{"compound": "CdZn7S6Se2", "space_group": "P1", "system": "As substituting for Se (next to 4 Zn), 1 in 4", "method": "LDA", "remark": "doubtful: it includes the strain energy of another functional's geometry", "substitution energy [eV]": 2.0}
{"compound": "ZnInAlTe4", "space_group": "I-4, #82", "system": "Hf substitutional on In (Hf_In), on 1 of 5 sublattice sites", "method": "LDA", "remark": "doubtful: it includes the strain energy of another functional's geometry", "substitution energy [eV]": 1.0}
{"compound": "PbSnSSe", "space_group": "Cm, #8", "system": "P substitutional on S (P_S) (site 1 of 2), on 1 of 9 sublattice sites", "method": "optPBE-vdW", "remark": "doubtful: it includes the strain energy of another functional's geometry", "substitution energy [eV]": 1.5}
{"compound": "MnFe4Pt3Ni2", "space_group": "C2/m, #12", "system": "Cu substitutional on Ni (Cu_Ni), on 1 of 6 sublattice sites", "method": "r²SCAN+rVV10", "remark": "doubtful: it includes the strain energy of another functional's geometry", "substitution energy [eV]": 0.3}
{"compound": "TiSn3SSe7", "space_group": "Pm, #6", "system": "Te substitutional on Se (Te_Se) (site 3 of 7), on 1 of 14 sublattice sites", "method": "rVV10", "substitution energy [eV]": 0.5}
{"compound": "In2AlSb3", "space_group": "P1, #1", "system": "Mg substitutional on Al (Mg_Al), on 1 of 6 sublattice sites", "method": "MACE-MPA-0 (machine-learned potential)", "substitution energy [eV]": -0.7}
{"compound": "La2Pd4Ga3Si", "space_group": "C222, #21", "system": "Cd substitutional on Ga (Cd_Ga) (4-fold site), on 1 of 9 sublattice sites", "method": "PBEsol", "substitution energy [eV]": 0.9}
{"compound": "ReO2F3", "space_group": "P21/c", "system": "W substituting for Re, 1 in 8", "method": "LDA", "remark": "doubtful: it includes the strain energy of another functional's geometry", "substitution energy [eV]": -0.1}
{"compound": "TiCo2Al5", "space_group": "I4/mmm", "system": "Ni substituting for Co, 1 in 8", "method": "HSE06", "substitution energy [eV]": -0.5}
{"compound": "Be2GeSiP4", "space_group": "I-4", "system": "S substituting for P, 1 in 16", "method": "r2SCAN", "substitution energy [eV]": 0.5}
{"compound": "cubic palladium diselenide", "system": "Sn substitutional on Pd (Sn_Pd), on 1 of 8 sublattice sites", "method": "PET-OMat-S (machine-learned potential)", "substitution energy [eV]": 0.6}
{"compound": "TiV2MoN4", "space_group": "P3m1", "system": "Ta substituting for Mo, 1 in 4", "method": "HSE06", "substitution energy [eV]": -1.7}